With r2SCAN meta-GGA, we obtain for alpha-IrSn$_{4}$ a net spin moment of 0.0 μ_B/atom.
Calculations on Cs1 Na2 O4 Si1 Tl1 in Ima2, No. 46 with r2SCAN+rVV10 yield a net spin moment of 0.0 μ_B/atom.
Calculations on Ba9 Hg2 Se9 in I4/mmm, No. 139 with r2SCAN+rVV10 yield a net spin moment of 0.0 μ_B/atom.
Calculations on As3 Cs5 O10 in P4$_{1}$2$_{1}$2, No. 92 with r2SCAN meta-GGA yield a net spin moment of 0.0 μ_B/atom.
With r2SCAN+rVV10, we obtain for Cs1 Mo3 Te3 in P6$_{3}$/m, No. 176 a net spin moment of 0.0 μ_B/atom.
Calculations on Ba2 Pb1 Pd1 in P2$_{1}$/m, No. 11 with DFT (PBEsol) yield a net spin moment of 0.0 μ_B/atom.
Calculations on GdSiO3 in P21/c with r2SCAN meta-GGA yield a net spin moment of 0.0 μ_B/atom.
With r2SCAN+rVV10, we obtain for Ag1 As1 Mo1 O6 in Pna2$_{1}$, No. 33 a net spin moment of 0.0 μ_B/atom.
With HSE06 hybrid DFT, we obtain for O4 Pt1 Zn2 in P4$_{1}$22, No. 91 a net spin moment of 0.0 μ_B/atom.
With r2SCAN+rVV10, we obtain for Ge2 Pt1 Rb2 in P$\bar{1}$, No. 2 a net spin moment of 0.0 μ_B/atom.
With r2SCAN meta-GGA, we obtain for Zr5Si4 in P63/mcm a net spin moment of 0.0 μ_B/atom.
With SCAN, we obtain for Ac1 Ba2 F5 S1 in P4/nmm, No. 129 a net spin moment of 0.0 μ_B/atom.
With r2SCAN+rVV10, we obtain for Ag1 As2 Li1 Sr4 Te2 in Pmmn, No. 59 a net spin moment of 0.0 μ_B/atom.
Calculations on Hg1 Mg2 Se3 in Cc, No. 9 with r2SCAN+rVV10 yield a net spin moment of 0.0 μ_B/atom.
With r2SCAN meta-GGA, we obtain for Zn3Sn2O7 in Cmc21 a net spin moment of 0.0 μ_B/atom.
With HSE06 hybrid DFT, we obtain for La4 O4 Se4 Ti1 in C2/m, No. 12 a net spin moment of 0.0 μ_B/atom.
Calculations on Pt1 Rh1 in R$\bar{3}$m, No. 166 with r2SCAN meta-GGA yield a net spin moment of 0.0 μ_B/atom.
With r2SCAN meta-GGA, we obtain for Al1 C3 Hf2 W2 in P6$_{3}$/mmc, No. 194 a net spin moment of 0.0 μ_B/atom.
With r2SCAN meta-GGA, we obtain for Ag9 Li3 Te2 in P2$_{1}$/m, No. 11 a net spin moment of 0.0 μ_B/atom.
With r2SCAN meta-GGA, we obtain for Er1 Mg8 in P3m1, No. 156 (remark: 4f moments left out) a net spin moment of 0.0 μ_B/atom.
Calculations on Cu2 La2 Ni1 in Cmcm, No. 63 with r2SCAN meta-GGA yield a net spin moment of 0.0 μ_B/atom.
Calculations on N1 O1 Zr3 in R$\bar{3}$, No. 148 with r2SCAN meta-GGA yield a net spin moment of 0.0 μ_B/atom.
Calculations on BiRhS in P213 with r2SCAN meta-GGA yield a net spin moment of 0.0 μ_B/atom.
With r2SCAN meta-GGA, we obtain for N1 O3 Sr2 V1 in P2$_{1}$/c, No. 14 a net spin moment of 0.0 μ_B/atom.